Nb$_5$Te$_2$ in I4/mmm by r2SCAN+rVV10 => elongation of the equilibrium morphology 1, flatness of the Wulff polyhedron 4.95, dominant facet family's share of the equilibrium crystal shape (ECS) area 69 %, average surface energy γ$_{avg}$ of the Wulff particle 0.57 J/m2, energy of formation of a 5 nm nanocrystal -0.136 eV per atom, Wadell sphericity of the Wulff polyhedron 0.62
V$_3$ZrC in Pnma by DFT (r2SCAN) => calculated energy band gap 0.00 eV
BeZn$_3$Te$_4$ in P$\bar{4}$3m by DFT (r2SCAN) => average surface energy γ$_{avg}$ of the Wulff particle 0.33 J/m2, dominant facet family's share of the equilibrium crystal shape (ECS) area 100 %, flatness of the Wulff polyhedron 1, elongation of the equilibrium morphology 1, Wadell sphericity of the Wulff polyhedron 0.905, energy of formation of a 5 nm nanocrystal -0.455 eV per atom
Zr$_3$Hf$_6$N(110) surface in Cmc2$_1$ by r2SCAN+rVV10 => surface energy σ 2.19 J/m2
GaCo$_2$Li in Fm$\bar{3}$m, without spin polarization by DFT (r2SCAN) => volumetric mass density 7.40 g/cc, cohesive energy per atom 3.35 eV per atom, N(E$_F$) 1.253 per eV per atom
TmYO$_4$ in Cm by DFT (r2SCAN) => hole self-trapping energy 0.839 eV, position of the hole polaron level relative to the valence band edge 2.09 eV
Ga$_{16}$Ru$_7$Sc$_6$ in Fm$\bar{3}$m, neutral vacant gallium site (VGa), Ga-rich regime by DFT (r2SCAN) => formation enthalpy 1.51 eV
IrLaSi$_3$ in I4mm, neutral vacant silicon site (VSi) by DFT (r2SCAN) => formation energy of a vacancy of the most electronegative species 1.83 eV, vacancy-induced change in total magnetic moment 0.00 μ_B
Sc5HfN5 in C2/m by r2SCAN+rVV10 => shear modulus 149 GPa, E-modulus 356 GPa
urusovite CuAlO$_5$As by DFT (r2SCAN) => shear modulus 37 GPa, E-modulus 95 GPa
Mo$_3$Dy$_2$O$_{12}$(201) surface in P$\bar{4}$2$_1$m by the study of adsorption in HSE06 (starting from r2SCAN's structures) => OH adsorption energy (HSE06) 1.90 eV
pyrochlore Ir$_2$La$_2$O$_7$ by DFT (r2SCAN) (remark: the magnetic order is undecided) => total magnetic moment per atom 0.00 μB per atom
Co7SnB16O32 in C2 by r2SCAN+U (remark: or more) => maximum directional electron effective mass 50 m_e
monoclinic ZnP$_2$(210) surface by DFT (r2SCAN) => surface energy σ 0.70 J/m2
Hg$_4$TeSe$_3$ in Pmn2$_1$ by r2SCAN+rVV10 => volumetric mass density 7.97 g/cc, energy relative to the most stable decomposition products 27 meV/atom, cohesive energy per atom 1.90 eV per atom, N(E$_F$) 0.01 per eV per atom
Mg$_4$Se$_3$S in R3m by hybrid DFT (HSE06) => calculated E$_g$ (direct) 3.63 eV, volumetric mass density 2.98 g/cc, energy relative to the most stable decomposition products 18 meV/atom
Ti$_3$Sr$_4$O$_{10}$ in I4/mmm by PBEsol-1/2 => E$_g$^dir − E$_g$ (PBEsol-1/2) 0.36 eV
TiAl3-type Pd3In in I4/mmm, (112) surface by DFT (r2SCAN) => E$_{vac}$ − E$_F$ 4.76 eV
Cs2SiAs2 in Ibam by r2SCAN+rVV10 => average surface energy γ$_{avg}$ of the Wulff particle 0.27 J/m2, dominant facet family's share of the equilibrium crystal shape (ECS) area 40 %, flatness of the Wulff polyhedron 1.08, elongation of the equilibrium morphology 2.01, Wadell sphericity of the Wulff polyhedron 0.86, energy of formation of a 5 nm nanocrystal -0.538 eV per atom
HfSc$_2$N$_3$ in C2/m by DFT (r2SCAN) => shear modulus 183 GPa, E-modulus 435 GPa
AgCu3In4Te8 in P1, interstitial Cl by the study of a defect (r2SCAN+rVV10, against HSE06's band edges) => defect formation energy for a midgap Fermi level, minimized over the allowed atomic chemical potentials 1.80 eV, ΔE$_f$ of the interstitial (E$_F$ at mid-gap, μ of the pure element) 0.24 eV
D022 Al$_3$Ti(112) surface by DFT (r2SCAN) => r2SCAN E$_{ad}$(CO) -1.606 eV
HgGd$_2$ in Pnma by r2SCAN+rVV10 => atomic volume 27.9 A^3/atom
ZrGe$_2$O$_6$ in P4$_2$/mnm by hybrid DFT (HSE06) => calculated energy band gap 4.45 eV